Simulation summary

| compound | symmetry | system | method | remark | result |
|---|---|---|---|---|---|
| isolated Au⁰–Bi⁰ atom pair | - | lowest electronic state found, unrestricted calculation | scalar-relativistic ωB97M-V | unlike r2SCAN's | twice the total spin projection (2S_z) at 0.6 Å 4 |
| third intermediate in the aqueous cleavage of the Si-N bond of Si(SiH3)(NH2)2-NHSiH3 (a cluster model of silicon-rich nitride) by H3PO4 | - | 3 further explicit waters, etchant at 1 mol/L, associative path; at this point: adduct | B3LYP-D4/C-PCM | - | r(Si–N_leaving) 2.030 angstrom; Si–O distance to the incoming group 1.672 angstrom; angle θ between the newly formed bond and the bond to the leaving group (LG) 85 degrees |
| amorphous SiO2 with one OH group per six Si atoms (Si36O75H6 model) | - | reaction Si-O + H2 → Si-H + H-O of one molecule with one Si-O bond, a single 1.63 Å bond, picked for its low product energy, between the attacked Si (bound to 4 O) and the leaving O (bound to 2 Si, bond angle 125°) | r2SCAN+rVV10 | this method missed its lab check on reaction energies; the glass is a bond-switching model | energy of reaction from the separated gas molecule and glass, negative when energetically favored 0.58 eV |
| Si0.5Ge0.5(100)-(2×1):Cl surface (one Cl on each dimer atom) with 6.5 O per nm² then adsorbed | - | removal of one surface atom as GeO(g), 1.23 nm² supercell | rev-vdW-DF2//r2SCAN+rVV10 | not checked against measurements; a rebuilt layer, which a real surface needn't reach; an upper bound; one random arrangement of the alloy | E_rem, lowest value among the sites found, any ligands sourced from the surface 2.22 eV |
| amorphous In-Ga-Zn-O (In:Ga:Zn = 4:1:1) | - | O atom (bonded to 2 In, 1 Ga and 1 Zn; 3.50 Å from the defect) at interstitial H (charge -1; as a hydroxyl; nearest metals In at 2.3 Å, Zn at 2.4 Å, In at 2.6 Å, In at 2.7 Å and In at 3.4 Å) | HSE06 on r2SCAN geometries | such values missed their lab check; a learned potential made the glass; it may ionize in a larger cell; metals trap two of the electrons, and in HSE06 such forms are almost never as stable as charge +1; includes a lasting rearrangement of the glass | ¹⁷O NMR quadrupolar coupling parameter C_Q -2.88 MHz |
| the reaction SiH3I* → SiH2I* + H* on Ru/Si-terminated CsCl-type RuSi(110) | - | - | r2SCAN+rVV10//rev-vdW-DF2 | not checked against measurements; a pose with a barely broken bond is lower | reaction energy E_rxn, non-interacting separate adsorbates -0.02 eV |
| IGZO | No. 10 | Hg_Ga, ordered-cation model, N↑ − N↓ equivalent to 1 μB at q = 0 and 0 μB at q = -1 | HSE06 hybrid DFT | - | ΔQ (0/-1) 2.23 amu^½ Å; largest atom displacement on changing charge state, 0/-1 0.18 angstrom |
| β-Si3N4(0001) with surface densities of 6.0 NH2/nm² and 6.0 NH/nm² | - | etch step (*N)2SiF2 + H2O(g) → (*N)SiF2(OH) + *NH (H2O breaking the Si-N back bond; once the site has reacted with 1 HF; the site also has a dative bond to *NH2), 1.50 nm² supercell | transition-state theory on HSE06-D3(BJ)//r2SCAN+rVV10 | r2SCAN+rVV10 missed its lab check on barriers; a higher saddle may lie on the way | log10 of the rate per vacant site in s⁻¹ for barrier crossing from the gas phase, 1 Torr and 25 °C -7.7; log10 of the rate per vacant site in s⁻¹ for barrier crossing from the gas phase, 1 Torr and 250 °C -3.8; log10 of the rate per vacant site in s⁻¹ for barrier crossing from the gas phase, 1 Torr and 600 °C -1.7; log10 of the first-order rate constant in s⁻¹ for reaction of the adsorbed reactant at 25 °C -5.4; log10 of the first-order rate constant in s⁻¹ for reaction of the adsorbed reactant at 250 °C 1.9; log10 of the first-order rate constant in s⁻¹ for reaction of the adsorbed reactant at 600 °C 5.8 |
| the gas-phase dissociation RhI(CO)2 → RhI(CO) + CO | - | - | B2GP-PLYP-D3(BJ)//ωB97X-D3(BJ) | not checked against measurements; a ground state's spin is unsure | energy required to break the bond at T = 0 K 2.20 eV |
| zinc-blende BP | F-43m | interstitial H, charge +1, no free-carrier scattering, 1e20 defects/cm³ | r2SCAN + T-matrix and Boltzmann transport | this method missed its lab check on dopants that give free carriers; rough, as an atom is too loosely held to be harmonic; its structure depends on the supercell's size | lattice thermal conductivity κ_L at 200 K 349 W m-1 K-1; lattice thermal conductivity κ_L at 400 K 159 W m-1 K-1; lattice thermal conductivity κ_L at 600 K 110 W m-1 K-1 |
| hafnium nitride | No. 225 | cleavage fracture on (110) planes, cleaved between atomic layers 1.60 Å apart, each surface terminated by both Hf and N | r2SCAN+rVV10 on r2SCAN geometries | not checked against measurements; r2SCAN probably overstates the clean faces' magnetism | relaxed cleavage energy (sum over both faces, 1×1 cell) 6.14 J/m^2; rigid W_sep (both faces together, unrelaxed) 6.64 J/m^2; rigid-block cohesive strength estimated at the separation of maximum traction in r2SCAN 45.7 GPa |
| non-crystalline AuAl2 | - | rapidly cooled from the melt, vibrations excluded | PBEsol + Kubo-Greenwood | the same calculation in r2SCAN missed its lab check on glasses; a learned potential made the glass | residual resistivity ρ_0 73.9 uOhm cm |
| clean (111) surface of rhodium | - | C atom (bonded to 3 H and Si; C-Si 1.89 Å) of intact adsorbed SiMe3(NHSiMe3), surface coverage 1.01 nm⁻² | PBEsol ΔSCF on r2SCAN+rVV10 geometries | its lab check passed, but had no case like this; at best metastable, as a reacted form is lower | binding energy of the C 1s photoemission line (zero at the Fermi level, calibrated using one measured line) 283.25 eV |
| hcp Pb | P63/mmc | - | PBEsol + Boltzmann transport | the phonons aren't converged; the lattice has imaginary phonons at 295 K in one or more functionals; the mean free path is too short for Boltzmann transport to be reliable | phonon-limited electrical resistivity along a at 295 K 15.3 uOhm cm; ρ_ph along the c axis at 295 K 13.1 uOhm cm; average electrical resistivity over crystal directions at 295 K, phonon scattering only 14.5 uOhm cm |
| bare (0001) surface of α-Al2O3 | - | ordered monolayer of the carboxylic acid C12H24O2 (R-COOH → RCOO* + H*, R = undecyl, H* on a surface anion), surface density 2.56 molecules per nm², 1 in each cell | BEEF-vdW on rev-vdW-DF2 geometries | this kind of calculation missed its lab check; such changes were mostly too negative | work function shift ΔΦ on coating (vacuum-level step, excluding band bending) -0.37 eV |
| the gas-phase reaction GaMe2(OiPr) + H2O → GaMe2(OH) + iPrOH | - | - | r2SCAN-D4//PBE0-D3(BJ) | not checked against measurements; the saddle lies below the separated products; the reactants first form a complex; the barrier from the reactants' complex may be much higher | one-step enthalpic barrier at 298 K, measured from the isolated reactants -50.2 kJ mol⁻¹ |
| amorphous In-Ga-Zn-O (In:Ga:Zn = 1:3:2) | - | Zn atom (neighbours O at 1.90, 1.91, 2.05 and 2.11 Å; nearest metal Ga at 2.69 Å; 1.44 Å from the defect) at an O vacancy (charge +1; the missing O was bonded to 2 Ga and 2 Zn; nearest metals Zn at 1.4 Å, Ga at 1.8 Å, Zn at 2.3 Å, Ga at 2.3 Å and Ga at 3.4 Å) | HSE06 on r2SCAN geometries | a learned potential made the glass; this form is never the stable one in HSE06 | site-projected s spin magnetisation (PAW sphere) 0.015 electrons; n_p↑ − n_p↓ within the atomic PAW sphere 0.026 electrons; d-orbital spin population in the atom's PAW sphere 0.026 electrons |
| α-AlF3(01-12) with one added AlF3 unit | - | ligand transfer F* + SiCl4 → Cl* + SiFCl3, which hands Cl to the added Al atom (originally bonded to 5 F; already with 1 Cl in place of as many F), 1.92 nm² cell | r2SCAN+rVV10 | - | ΔZPE of activation from the adsorbed state -0.02 eV; ZPE(TS) − ZPE(separated reactants) 0.00 eV; zero-point energy contribution to the adsorption energy prior to reaction 0.02 eV; change in zero-point energy from the separated reactants to the separated products 0.00 eV |
| amorphous InGaO_x (In/Ga = 3/1) | - | O atom (neighbours In at 2.07 Å (which has 5 O), In at 2.09 Å (6 O), In at 2.14 Å (5 O); 3.36 Å from the defect) at an O vacancy (charge +1; the missing O was bonded to 1 In and 2 Ga; nearest metals Ga at 1.7 Å, In at 2.1 Å, Ga at 2.1 Å, Ga at 3.2 Å and In at 3.2 Å) | LAK on r2SCAN geometries | a learned potential made the glass; this form is never the stable one in HSE06 | site-projected s spin magnetisation (PAW sphere) 0.006 electrons; n_p↑ − n_p↓ within the atomic PAW sphere 0.055 electrons |
| the Mo vacancy on Al/Mo-terminated A15 Mo3Al(100) | - | ideal cut, lowest-energy termination | DFT (PBEsol) | not checked against measurements; this ideal face wouldn't be stable in equilibrium | effective formation energy with chemical potentials set by the stoichiometric bulk crystal at 300 °C 1.08 eV |
| amorphous InZnO_x (In/Zn = 2/1) | - | O atom (bonded to 3 In; 3.22 Å from the defect) at interstitial H (charge +1; as a hydroxyl; nearest metals Zn at 2.3 Å, In at 2.6 Å, In at 2.7 Å, In at 2.8 Å and In at 2.8 Å) | r2SCAN meta-GGA | such values missed their lab check; a learned potential made the glass | ¹⁷O NMR quadrupolar coupling parameter C_Q -4.19 MHz; asymmetry parameter of the nuclear quadrupole interaction 0.64 |
| cubic boron arsenide | - | Vac_B-Vac_As, most stable configuration of each charge state | r2SCAN meta-GGA | not checked against measurements | relaxation volume in charge state 0 -4.0 Å³; dE_f/dε for biaxial strain in the (001) plane, tension positive, q = 0 54 meV/%; dE_f/dε for uniaxial stress ∥ [110] (ε > 0 in tension, q = 0, min. over orientations) 3 meV/%; dE_f/dε for uniaxial stress ∥ [110] (ε > 0 in tension, q = 0, max. over orientations) 51 meV/% |
| CuAu-I ordered As2GaIn | - | Ir_Ga, total magnetic moment 0 μB for q = +2 and 1 μB for q = +1 | HISS | such values missed their lab check | PL FWHM (0 K, electron capture, initial charge +2) 0.12 eV |
| gas-phase dissociation ZrF4(NCMe) → ZrF4 + MeCN | - | NCMe: acetonitrile | PBE0-D3(BJ)//ωB97X-D3(BJ) | not checked against measurements | energy required to break the bond at T = 0 K 0.73 eV |